First-principles data

PET-MAD-S 1.6 (machine-learned potential) gives tetragonal Zr3Pb (I4/mmm) a V/N of 23 Å³ per atom.
r²SCAN gives orthorhombic IrNbSi (Pnma) a D(E) averaged from about 0.4 eV below to about 0.4 eV above E_F of 0.333 states/eV per atom.